Simulation summary

Zn on Si's site near the interface of amorphous SiO2 on amorphous InGaZnO4 (model 2) (0.9 Å into the amorphous SiO2 from interface 2, at a site bonded to 4 O) was studied in HSE06 hybrid DFT (remark: one site in one model; this method missed its lab check), where its isotropic HFCC (17O) of the atom with the largest spin population, charge state -1 equals -52.9 MHz.
Within HSE06 hybrid DFT, interstitial O near the interface of orthorhombic Hf0.5Zr0.5O2(100) on amorphous SiO2 (0.1 Å into the orthorhombic Hf0.5Zr0.5O2 from interface 1, bonded to 2 Hf + 1 Zr at charge +1, bonded to 1 Hf + 1 Si + 1 Zr at charge -2) (remark: one site in one model; the defect moves or rebonds away from this site; this method missed its lab check) is found to have an isotropic HFCC (17O) of the atom with the largest spin population, charge state -1 of -43.3 MHz.
Within HSE06 hybrid DFT, O at an interstitial site near the interface between (001)-oriented bixbyite In2O3 and an amorphous Al2O3 overlayer (0.0 Å into the amorphous Al2O3 from interface 2, bonded to 2 Al + 1 O at charge +2, bonded to 4 In at charge -2) (remark: one site in one model; its depth differs with its charge; this method missed its lab check) is found to have an isotropic HFCC (17O) of the atom with the largest spin population, charge state -1 of -46.5 MHz.